DFT results

We ran rev-vdW-DF2 on the elementary step CH3CH(CH3)O* + * → CH3C(CH3)O* + H* on Mo(110) (remark: not checked against measurements) and found that its reaction energy relative to isolated adsorbed species, without coadsorbate interactions is 0.02 eV.
We ran rev-vdW-DF2 on Zn(C2H5)* dissociation into Zn* and C2H5* on Co(0001) (remark: this method puts whole depositions too far uphill) and found that its reaction energy relative to isolated adsorbed species, without coadsorbate interactions is -0.06 eV.